Simulation summary

Q: What does r2SCAN give for a (110) slab of CuScY (I4mm) (t_film = 14.1 Å)?
A: The N(E) within ~0.2 eV of E_F is 1.137 states/eV per atom.

Q: What does PBEsol give for a (101) slab of In4Ba9 (I4/m) (t_film = 16.2 Å)?
A: The N(E) within ~0.2 eV of E_F is 1.114 states/eV per atom.